{"compound": "zero-bias MIM junction of FE Hf0.5Zr0.5O2(001) (Pca2_1) with Mo(110) on both sides", "system": "8-cation-plane ordered-alloy film, bcc Mo electrodes strained to the film's in-plane lattice, abrupt monodomain model, P referenced to cubic fluorite, top electrode's interfacial plane replaced by Al, polarization directed toward the top interface", "method": "PBEsol on r2SCAN+rVV10 geometries", "remark": "not checked against measurements", "n-type barrier-height shift at the top interface compared with the unmodified one [eV]": -0.83}
{"compound": "amorphous In2O3", "system": "O atom (of a hydroxyl; neighbours In at 2.11 Å (which has 6 O), In at 2.20 Å (6 O), In at 2.33 Å (6 O); H at 0.974 Å; 0.97 Å from the defect) at interstitial H (charge +1; as a hydroxyl; nearest metals In at 2.5 Å, In at 2.6 Å, In at 2.6 Å, In at 3.0 Å and In at 3.4 Å)", "method": "r2SCAN with a full core hole", "remark": "such values missed their lab check; a learned potential made the glass", "ΔE_onset (O K-edge XAS, relative to the same atom without the defect) [eV]": 2.60, "O K-edge XANES centroid shift (same atom, with defect minus without) [eV]": 0.84}
{"compound": "Ru self-diffusion along the coincidence interface of Ru(0001) with N-terminated TiN(111)", "system": "16:13 heterointerface supercell, azimuthal angle 13.9°, misfit strain of 0.3% and 0.3% accommodated in TiN", "method": "DFT (r2SCAN)", "remark": "this method missed its lab check; an idealized interface", "energy barrier for ruthenium-vacancy migration parallel to [2-1-10] [eV]": 2.14, "energy barrier for ruthenium-vacancy migration parallel to [01-10] [eV]": 2.14, "diffusion barrier of the Ru self-interstitial along [2-1-10] [eV]": 1.47, "diffusion barrier of the Ru self-interstitial along [01-10] [eV]": 1.47}
{"compound": "bare β-Si3N4(0001)", "system": "surface N atom (bonded to 2 Si, and to W of the adsorbate; 0.2 Å below the adsorbate-free surface's top heavy atom; one of 3 alike) beside intact adsorbed W(NtBu)2(NMe2)2, coverage 0.67 per nm²", "method": "PBEsol ΔSCF on r2SCAN+rVV10 geometries", "remark": "its lab check passed, but had no case like this; the surface is metastable, as it has a lower form; partly dissociated, with a bond stretched by over 18%", "N 1s binding energy (referenced to the vacuum level of the adsorbate-free surface, calibrated to one measured line) [eV]": 402.07, "N 1s relative binding energy (substrate line set to zero) [eV]": -0.74}
{"compound": "reaction of AlH(CH3)Cl with H2 to form AlH2Cl and CH4 in the gas phase", "method": "transition-state theory with Eckart tunneling on ωB97M-V//ωB97X-D3(BJ)", "remark": "this method missed its lab check on rates", "log10 of the per-collision reaction probability at 100 °C in the high-pressure limit": -20.8, "log10 of the per-collision reaction probability at 200 °C in the high-pressure limit": -17.3, "log10 of the per-collision reaction probability at 300 °C in the high-pressure limit": -15.0, "log10 of the per-collision reaction probability at 400 °C in the high-pressure limit": -13.3}
{"compound": "HfB2", "space_group": "P6/mmm", "system": "AlB2-type structure, in shear on (10-10) along [-12-10], other stresses relaxed", "method": "RPBE", "τ_true(γ = 19.9%) [GPa]": 38.4, "τ_true(γ = 21%) [GPa]": 38.4, "τ_true(γ = 21.9%) [GPa]": 37.9, "τ_true(γ = 22.8%) [GPa]": 36.8, "τ_true(γ = 24.5%) [GPa]": 33.4}
{"compound": "solute Al at the coherent Ir(111)/Ru(0001) heterointerface", "system": "one solute atom per 0.77 nm², with Ru strained 0.5% and 0.5% to fit a 1:1 surface-cell match at 0° rotation", "method": "DFT (PBEsol)", "remark": "the same calculation in r2SCAN missed its lab check; an idealized interface, with no sites tried inside the Ru; the conductor would break within itself first", "Rice-Wang change in work of separation per solute atom, solute on the Ir fracture surface (negative if embrittling) [eV]": -0.32}
{"compound": "cubic AlAs", "system": "As vacancy, spin state with total moment 1 μB for defect charge +2 and 0 μB for defect charge +1", "method": "hybrid DFT (HSE06)", "remark": "one charge is never the lowest (negative U); from an extrapolated curve; such values missed their lab check", "Franck–Condon relaxation energy in charge state +2 after a vertical transition from charge state +1 [eV]": 0.71, "Huang–Rhys factor in charge state +2, starting from the geometry of charge state +1": 43}